Computed values

Task: estimate the ωB97X-D3(BJ) result for an intermediate of the gas-phase ligand exchange TaI5 + BH3 → TaHI4 + BH2I (singlet, with both the old and the new bonds).
Answer: B–I separation for the bond created by the reaction 2.29 Å and B-I Mayer bond order (bond formed by the reaction) 0.73